Computed values

crystal, case, theory, D(E) averaged from about 0.2 eV below to about 0.2 eV above EF [states/eV per atom], average vF [10⁵ m/s], elastic strain energy [meV/atom], longitudinal stress in uniaxial tension (+) or compression (−) [GPa]
CrB-type zirconium monosilicide, -1% uniaxial strain parallel to [001], r2SCAN, 0.252, 5.166, 1.075, -2.040